crystal & case & theory & avg. d(Ga–O_carboxyl) [angstrom] & ⟨r(Ga–N_amine)⟩ [angstrom] & average Ga–OH₂ bond length [angstrom] & number of solute–outer water hydrogen bonds with the solute as donor & number of HOH···solute hydrogen bonds from the outer waters \\
\hline
[Ga(C$_{6}$H$_{6}$NO$_{6}$)(H$_{2}$O)$_{2}$] dissolved in water & octahedral, singlet, ligand bound by 1 amine N and 3 carboxyl O; ligand, in any protonation state: nitrilotriacetate & B3LYP-D4/C-PCM with 12 explicit outer waters & 1.977 & 2.142 & 1.976 & 4 & 7 \\